First-principles data

- Si$_{0.75}$Ge$_{0.25}$(001)/SiO$_{2}$ heterostructure with the Si$_{0.75}$Ge$_{0.25}$ epitaxially strained to Si, O atom (bonded to 2 Si at 1.62 to 1.64 Å with an angle of 133°; 3.4 Å from the defect's centre; 3.0 Å into the amorphous SiO2 from the interface) at an O vacancy (charge 0; 0.7 Å into the amorphous SiO2 from the interface) in a stack: PBEsol ΔSCF on HSE06 geometries (remark: atoms' shifts narrowly missed their lab check; one small model of the interface; the alloy is an ordered stand-in) O 1s core-level shift with respect to the mean binding energy in the interior of a-SiO$_{2}$ without the defect -0.19 eV, initial-state O 1s CLS vs. the mean line of the defect-free a-SiO$_{2}$ interior 0.03 eV, final-state contribution to the O 1s core-level shift relative to the mean line inside defect-free amorphous SiO$_{2}$ -0.22 eV
- Al2O3 on cation-terminated In0.5Ga0.5As(001), O atom (bonded to 4 Al at 1.80 to 2.08 Å; 4.2 Å from the defect's centre; 4.2 Å into the amorphous Al2O3 from the interface) at an O vacancy (charge +2; 3.3 Å into the amorphous Al2O3 from the interface) in a stack: HSE06 ΔSCF (remark: atoms' shifts narrowly missed their lab check; one small model of the interface; the alloy is an ordered stand-in) O 1s core-level shift with respect to the mean binding energy in the interior of a-Al$_{2}$O$_{3}$ without the defect 1.55 eV
- amorphous phase of In-Ga-Zn-O with 4:1:1 cation stoichiometry, O atom (neighbours Zn at 1.94 Å (which has 5 O), In at 2.04 Å (6 O), In at 2.05 Å (5 O); 3.16 Å from the defect) at an O vacancy (charge 0; the missing O was bonded to 3 In and 1 Zn; nearest metals In at 1.9 Å, In at 2.0 Å, In at 2.4 Å, Zn at 2.7 Å and Ga at 3.6 Å): HSE06 ΔSCF on r2SCAN geometries (remark: not checked against measurements; a learned potential made the glass; it may ionize in a larger cell) E$_{B}$(O 1s) − ⟨E$_{B}$(O 1s, defect-free film)⟩ -0.84 eV
- hydroxyl-covered hexagonal La$_{2}$O$_{3}$(0001) bearing 10.0 OH groups per square nanometer, surface O atom (bonded to 2 La, and to Hf of the adsorbate; 0.2 Å below the adsorbate-free surface's top heavy atom; one of 2 alike) beside the adsorbed product of the step O-H* + O-Hf(NMe2)3* → (O)2Hf(NMe2)2* + HNMe2 (earlier: Hf(NMe2)4 binds at O-H and loses NMe2 as HNMe2), adsorption density 0.83 nm⁻²: HSE06 ΔSCF on r2SCAN+rVV10 geometries (remark: its lab check passed, but had no case like this; one of several forms of this termination; the surface is metastable, as it has a lower form; the substrate's O line converged slowly; the product may have lower forms; a little less sure, as it converged slowly) O 1s binding energy shift relative to the substrate peak 0.47 eV
- amorphous phase of In-Ga-Zn-O with 1:2:1 cation stoichiometry, O atom (neighbours Ga at 1.83 Å (which has 4 O), Zn at 1.95 Å (4 O), In at 2.21 Å (6 O), Zn at 2.26 Å (4 O); 2.95 Å from the defect) at an O vacancy (charge 0; the missing O was bonded to 1 In, 1 Ga and 1 Zn; nearest metals Ga at 1.6 Å, Zn at 1.8 Å, In at 2.0 Å, Zn at 3.4 Å and Ga at 3.5 Å): HSE06 ΔSCF on r2SCAN geometries (remark: not checked against measurements; a learned potential made the glass) E$_{B}$(O 1s) − ⟨E$_{B}$(O 1s, defect-free film)⟩ -0.05 eV
- m-phase HfO$_{2}$(010) film between TiN(001) contacts, O atom (bonded to 2 Hf at 1.97 to 2.10 Å and 1 Ti at 2.08 Å; 3.0 Å from the defect's centre; 2.0 Å into the monoclinic HfO2(010) from the electrode's outer plane) at interstitial F (2.0 Å into the monoclinic HfO2(010) from the electrode's outer plane) in a stack: PBEsol ΔSCF on r2SCAN geometries (remark: atoms' shifts narrowly missed their lab check; one small model of the interface; the stack has a lower, rebuilt form; includes a wider rearrangement of the stack; atoms move off their sites; the shift's zero is unsure by a few tenths of an eV) O 1s XPS chemical shift relative to the average binding energy 3–5.5 Å from the metal electrode in defect-free monoclinic HfO$_{2}$(010) -0.51 eV, initial-state binding-energy shift ΔE$_{init}$ of O 1s w.r.t. the site average in pristine m-HfO$_{2}$(010) at a distance of 3 to 5.5 Å from the metal -0.24 eV, O 1s core-level shift due to final-state effects, taking as reference the mean line 3 to 5.5 Å from the metal in the defect-free monoclinic HfO$_{2}$(010) film -0.27 eV
- monoclinic HfO2(001) on amorphous SiO2, O atom (bonded to 1 Si at 1.68 Å and 2 Hf at 2.20 to 2.23 Å; 4.1 Å from the defect's centre; at the interface) at an O vacancy with added 2 H (charge +4; 0.9 Å into the amorphous SiO2 from the interface) in a stack: r2SCAN ΔSCF on HSE06 geometries (remark: atoms' shifts narrowly missed their lab check; one small model of the interface; includes a wider rearrangement of the stack; atoms move off their sites; the passivant doesn't stay bonded at the defect; the defect has rebonded away from its first site) O 1s binding energy shift with respect to the same atom without the defect 3.19 eV
- La-doped HfO$_{2}$/SiO$_{2}$/Si(001), O atom (bonded to 2 Si at 1.64 to 1.70 Å with an angle of 128°; 3.2 Å from the defect's centre; 1.4 Å into the amorphous SiO2 from the Si/SiO2 interface at the channel's upper face) at a Si dangling bond (backed by three Si) (charge -1; 0.4 Å into the Si from the Si/SiO2 interface at the channel's upper face) in a stack: HSE06 ΔSCF (remark: atoms' shifts narrowly missed their lab check; one small model of the interface) O 1s core-level shift relative to the mean binding energy inside the defect-free amorphous SiO$_{2}$ on the channel's upper face -1.35 eV
- amorphous In-Ga-Zn oxide (In:Ga:Zn = 4:2:3), O atom (of a hydroxyl; neighbours Zn at 1.97 Å (which has 4 O), In at 2.11 Å (5 O); H at 0.967 Å; 0.97 Å from the defect) at interstitial H (charge +1; as a hydroxyl; nearest metals Zn at 2.5 Å, In at 2.6 Å, Ga at 2.6 Å, In at 3.3 Å and Ga at 3.4 Å): r2SCAN ΔSCF (remark: a learned potential made the glass; includes a lasting rearrangement of the glass; without the cell's charged background, about 0.2 eV higher per unit of positive charge) E$_{B}$(O 1s) − ⟨E$_{B}$(O 1s, defect-free film)⟩ 1.31 eV
- beta-Ga$_{2}$O$_{3}$ [C2/m], P-for-Ga substitution, charge +2, on the Ga site with 4 O at 1.84 to 1.87 Å, atom: O with 1 P at 1.57 Å and 2 Ga at 1.95 to 2.22 Å, 1.6 Å from the defect: PBEsol ΔSCF on r2SCAN geometries (remark: such values missed their lab check) O 1s XPS chemical shift vs. the equivalent site in the defect-free crystal 2.10 eV, O 1s core-level shift with respect to the site-averaged pristine bulk value 2.21 eV
- amorphous InGaZnO4, O atom (neighbours Ga at 1.89 Å (which has 4 O), In at 2.05 Å (5 O), In at 2.22 Å (5 O); 1.94 Å from the defect) at an O vacancy holding one H (charge -1; as H on metal; the missing O was bonded to 2 In and 1 Ga; nearest metals Ga at 2.1 Å, Ga at 2.3 Å, In at 2.6 Å, In at 2.8 Å and In at 3.5 Å): HSE06 ΔSCF on r2SCAN geometries (remark: not checked against measurements; a learned potential made the glass; it may ionize in a larger cell; metals trap two of the electrons, and in HSE06 such forms are almost never as stable as charge +1; without the cell's charged background, about 0.2 eV higher per unit of positive charge) E$_{B}$(O 1s) − ⟨E$_{B}$(O 1s, defect-free film)⟩ -0.06 eV
- orthorhombic Hf0.5Zr0.5O2 between TiN(111) electrodes with 5.6 more O per nm², O atom (bonded to 2 Zr at 2.03 to 2.09 Å and 1 Hf at 2.05 Å; 3.8 Å into the orthorhombic Hf0.5Zr0.5O2 from the electrode's outer plane that the polarization points away from) in a stack: PBEsol ΔSCF on r2SCAN geometries (remark: atoms' shifts narrowly missed their lab check; one small model of the interface; the oxide has a head-to-head domain wall; the shift's zero is unsure by a few tenths of an eV) O 1s CLS (ref. mean BE in o-Hf$_{0.5}$Zr$_{0.5}$O$_{2}$, 3–5.5 Å away from the metal) -0.49 eV, initial-state part of the O 1s shift (relative to the mean line 3 to 5.5 Å from the metal in the orthorhombic Hf0.5Zr0.5O2) -0.49 eV, final-state (screening) part of the O 1s shift (relative to the mean line 3 to 5.5 Å from the metal in the orthorhombic Hf0.5Zr0.5O2) 0.00 eV
- orthorhombic Hf$_{0.5}$Zr$_{0.5}$O$_{2}$(100)/amorphous Al$_{2}$O$_{3}$ stack, mean line of the regular O atoms inside the amorphous Al2O3 in a stack: HSE06 ΔSCF (remark: one small model of the interface; the alloy is an ordered stand-in; includes this model's interface dipole) ΔBE(O 1s) vs. the o-Hf$_{0.5}$Zr$_{0.5}$O$_{2}$ interior mean 0.87 eV
- a-InGaO (In:Ga = 1:1), O atom (neighbours Ga at 1.90 Å (which has 4 O), Ga at 1.92 Å (5 O), In at 2.07 Å (5 O)), defect-free, melt-quenched sample 1: LAK ΔSCF on r2SCAN geometries (remark: not checked against measurements; a learned potential made the glass) E$_{B}$(O 1s) − ⟨E$_{B}$(O 1s, defect-free film)⟩ -0.02 eV
- 4H-SiC with a nitrided SiO$_{2}$ dielectric on its polar faces, O atom (bonded to 2 Si at 1.66 Å with an angle of 118°; 2.6 Å from the defect's centre; 0.9 Å into the amorphous SiO2 from the interface at the Si face (0001) of 4H-SiC) at an O vacancy (charge 0; 0.9 Å into the amorphous SiO2 from the interface at the Si face (0001) of 4H-SiC) in a stack: HSE06 ΔSCF (remark: atoms' shifts narrowly missed their lab check; one small model of the interface) O 1s binding energy shift with respect to the same atom without the defect -0.27 eV
- Al$_{2}$O$_{3}$/In-terminated InP(001), O atom (bonded to 3 Al at 1.76 to 1.94 Å; 5.8 Å into the amorphous Al2O3 from the interface) in a stack: r2SCAN ΔSCF on HSE06 geometries (remark: atoms' shifts narrowly missed their lab check; one small model of the interface) O 1s core-level shift with respect to the mean binding energy in the a-Al$_{2}$O$_{3}$ interior 0.09 eV
- amorphous Al$_{2}$O$_{3}$ on an amorphous InGaZnO$_{4}$ substrate, O atom (bonded to 1 Ga at 1.91 Å, 2 Zn at 2.02 to 2.27 Å and 1 In at 2.25 Å; 2.4 Å from the defect's centre; 5.1 Å into the amorphous InGaZnO4 from the interface) at an O vacancy (charge 0; 6.4 Å into the amorphous InGaZnO4 from the interface) in a stack: PBEsol ΔSCF on HSE06 geometries (remark: atoms' shifts narrowly missed their lab check; one small model of the interface) O 1s binding energy shift with respect to the same atom without the defect 0.65 eV, initial-state component of the O 1s CLS vs. the same atom in the defect-free cell 0.93 eV, final-state term of ΔE$_{B}$(O 1s) relative to the same atom in the defect-free model -0.28 eV
- amorphous In-Ga-Zn oxide (In:Ga:Zn = 1:1:2), O atom (neighbours Zn at 1.92 Å (which has 4 O), Zn at 1.97 Å (6 O), In at 2.12 Å (5 O), Ga at 2.17 Å (6 O); 2.95 Å from the defect) at an O vacancy (charge 0; the missing O was bonded to 1 In, 1 Ga and 2 Zn; nearest metals Zn at 1.8 Å, Ga at 2.1 Å, In at 2.5 Å, Zn at 2.6 Å and Zn at 2.9 Å): LAK ΔSCF on r2SCAN geometries (remark: not checked against measurements; a learned potential made the glass) E$_{B}$(O 1s) − ⟨E$_{B}$(O 1s, defect-free film)⟩ -0.43 eV
- amorphous phase of In-Ga-Zn-O with 10:1:1 cation stoichiometry, O atom (neighbours Zn at 1.99 Å (which has 4 O), In at 2.17 Å (5 O), In at 2.28 Å (6 O), In at 2.38 Å (6 O); 2.6 Å from the defect) at an O vacancy (charge +2; the missing O was bonded to 3 In; nearest metals In at 2.4 Å, In at 2.6 Å, In at 2.9 Å, In at 2.9 Å and Zn at 3.2 Å): HSE06 ΔSCF on r2SCAN geometries (remark: not checked against measurements; a learned potential made the glass; without the cell's charged background, about 0.2 eV higher per unit of positive charge) E$_{B}$(O 1s) − ⟨E$_{B}$(O 1s, defect-free film)⟩ 0.44 eV
- TiN(001)/a-Ta$_{2}$O$_{5}$/TiN(001) stack with 5.2 extra O atoms per nm², O atom (bonded to 2 Ta at 1.86 to 1.92 Å with an angle of 154°; 4.0 Å into the amorphous Ta2O5 from the electrode's outer plane) in a stack: PBEsol ΔSCF on r2SCAN geometries (remark: atoms' shifts narrowly missed their lab check; one small model of the interface; the shift's zero is unsure by a few tenths of an eV) O 1s binding energy shift relative to the average in amorphous Ta$_{2}$O$_{5}$ at 3 to 5.5 Å from the metal -0.01 eV, O 1s binding energy shift due to initial-state effects, relative to the mean over O atoms in the amorphous Ta$_{2}$O$_{5}$ lying 3 to 5.5 Å from the metal -0.11 eV, total minus initial-state O 1s core-level shift (both relative to the mean line in amorphous Ta$_{2}$O$_{5}$ at 3 to 5.5 Å from the metal) 0.10 eV
- silanol-terminated SiO$_{2}$ (α-cristobalite, (101) face) with 4.9 single ≡Si–OH sites per nm², O atom (in C9H24HfN3O3; bonded to 2 O) of the adsorbed product of the step O-Hf(NEtMe)3* + O3 → O-Hf(NEtMe)2(NMeCHMe-OOOH)* (earlier: Hf(NEtMe)4 binds at O-H and loses NEtMe as HNEtMe), adsorption density 0.61 nm⁻²: r2SCAN ΔSCF on r2SCAN+rVV10 geometries (remark: not checked against measurements; the product may have lower forms; less sure, as electrons probably drifted into a level that the hole pulls down) core-level O 1s binding-energy shift (relative to O bonded to 2 O in gaseous O3) -7.33 eV, final-state (screening) part of the O 1s shift (relative to O bonded to 2 O in gaseous O3) -2.91 eV
- amorphous HfO$_{2}$ on an amorphous Al$_{2}$O$_{3}$ substrate, O atom (bonded to 2 Al at 1.87 to 1.89 Å and 2 Hf at 2.19 Å; 0.3 Å into the amorphous HfO2 from the interface) in a stack: HSE06 ΔSCF (remark: atoms' shifts narrowly missed their lab check; one small model of the interface) O 1s core-level shift with respect to the mean binding energy in the a-HfO$_{2}$ interior 0.63 eV
- amorphous HfO$_{2}$ on single-layer MoS$_{2}$, O atom (bonded to 3 Hf at 1.98 to 2.23 Å; 1.4 Å from the defect's centre; 4.5 Å into the amorphous HfO2 from the interface) at interstitial H (charge +1; 3.7 Å into the amorphous HfO2 from the interface) in a stack: r2SCAN ΔSCF on HSE06+D3(BJ) geometries (remark: atoms' shifts narrowly missed their lab check; one small model of the interface) O 1s binding energy shift with respect to the same atom without the defect 0.57 eV
- amorphous ZrO$_{2}$ on an amorphous Al$_{2}$O$_{3}$ substrate, O atom (bonded to 1 Al at 1.86 Å and 2 Zr at 2.05 to 2.13 Å; 2.9 Å from the defect's centre; 1.6 Å into the amorphous ZrO2 from the interface) at an O vacancy (charge +1; spin moment 1 μB; 3.1 Å into the amorphous ZrO2 from the interface) in a stack: PBEsol ΔSCF on HSE06 geometries (remark: atoms' shifts narrowly missed their lab check; one small model of the interface; the mean of any spin-split line; includes a wider rearrangement of the stack) O 1s binding energy shift with respect to the same atom without the defect 0.52 eV
- clean (10$\bar{1}$0)-oriented AlN surface, O atom (bonded to C, and to Al of the surface) of intact adsorbed acetylacetone (enol), adsorption density 1.08 nm⁻²: PBEsol ΔSCF on r2SCAN+rVV10 geometries (remark: not checked against measurements; at best metastable, as a reacted form is lower) O 1s XPS chemical shift from O bound to C in gas-phase acetylacetone (Hacac) -0.91 eV
- HfO$_{2}$/In-terminated InAs(001), O atom (bonded to 1 Hf at 2.00 Å and 2 In at 2.18 to 2.29 Å; 0.3 Å into the InAs from the interface) in a stack: PBEsol ΔSCF on HSE06 geometries (remark: atoms' shifts narrowly missed their lab check; one small model of the interface; includes this model's interface dipole) O 1s core-level shift with respect to the mean binding energy in the a-HfO$_{2}$ interior -1.14 eV, O 1s binding-energy shift in the initial-state approximation, referenced to the mean line inside the amorphous HfO$_{2}$ layer -0.39 eV, final-state part of the O 1s CLS (vs. a-HfO$_{2}$ interior mean) -0.75 eV
- GeO$_{2}$/Ge(001) (model 2), O atom (bonded to 3 Ge at 1.85 to 1.95 Å; 1.9 Å from the defect's centre; 1.0 Å into the Ge from the interface) at a Ge dangling bond (backed by two O and one Ge) (charge +1; 0.2 Å into the amorphous GeO2 from the interface) in a stack: PBEsol ΔSCF on HSE06 geometries (remark: atoms' shifts narrowly missed their lab check; one small model of the interface; includes this model's interface dipole) O 1s core-level shift with respect to the mean binding energy in the interior of a-GeO$_{2}$ without the defect 0.21 eV, initial-state O 1s CLS vs. the mean line of the defect-free a-GeO$_{2}$ interior 1.34 eV, final-state contribution to the O 1s core-level shift relative to the mean line inside defect-free amorphous GeO$_{2}$ -1.13 eV
- m-HfO$_{2}$, complex of an In-for-Hf substitution and the H interstitial, charge 0, atom: O with 2 Hf at 2.01 to 2.03 Å and 1 In at 2.23 Å, 2.2 Å from the defect: PBEsol ΔSCF on r2SCAN geometries (remark: such values missed their lab check) O 1s XPS chemical shift vs. the equivalent site in the defect-free crystal -0.33 eV, O 1s core-level shift with respect to the site-averaged pristine bulk value -0.56 eV
- amorphous Al2O3 on amorphous SiO2, O atom (bonded to 3 Al at 1.72 to 1.96 Å; 3.1 Å from the defect's centre; 5.2 Å into the amorphous Al2O3 from the interface) at an O vacancy (charge -2; 4.4 Å into the amorphous Al2O3 from the interface) in a stack: HSE06 ΔSCF (remark: atoms' shifts narrowly missed their lab check; one small model of the interface; includes a wider rearrangement of the stack) O 1s binding energy shift with respect to the same atom without the defect 0.07 eV
- amorphous In$_{2}$O$_{3}$ (a-In$_{2}$O$_{3}$), O atom (of a hydroxyl; neighbours In at 2.17 Å (which has 5 O), In at 2.19 Å (5 O), In at 2.61 Å (6 O); H at 0.971 Å; 0.97 Å from the defect) at an O vacancy holding two H (charge +2; as one H on metal and a hydroxyl; the missing O was bonded to 4 In; nearest metals In at 1.9 Å, In at 2.2 Å, In at 2.3 Å, In at 2.5 Å and In at 3.7 Å): r2SCAN ΔSCF (remark: a learned potential made the glass; without the cell's charged background, about 0.2 eV higher per unit of positive charge) E$_{B}$(O 1s) − ⟨E$_{B}$(O 1s, defect-free film)⟩ 2.33 eV
- amorphous Al$_{2}$O$_{3}$ on an amorphous InGaZn$_{4}$O$_{7}$ substrate, O atom (bonded to 1 H at 0.96 Å, 2 Zn at 1.97 to 2.08 Å and 1 In at 2.22 Å; bonded to the added H; 2.9 Å into the amorphous InGaZn4O7 from the interface) at Al on Zn's site with added H (charge +2; 2.2 Å into the amorphous InGaZn4O7 from the interface) in a stack: r2SCAN ΔSCF on HSE06 geometries (remark: atoms' shifts narrowly missed their lab check; one small model of the interface; includes a wider rearrangement of the stack) O 1s core-level shift with respect to the mean binding energy in the interior of a-InGaZn$_{4}$O$_{7}$ without the defect 2.03 eV
- amorphous Al$_{2}$O$_{3}$ on single-layer MoS$_{2}$, O atom (bonded to 3 Al at 1.72 to 1.82 Å; 2.4 Å from the defect's centre; 2.6 Å into the amorphous Al2O3 from the interface) at an O dangling bond (backed by one Al) (charge -1; 1.3 Å into the amorphous Al2O3 from the interface) in a stack: r2SCAN ΔSCF on HSE06+D3(BJ) geometries (remark: atoms' shifts narrowly missed their lab check; one small model of the interface) O 1s binding energy shift with respect to the same atom without the defect -1.66 eV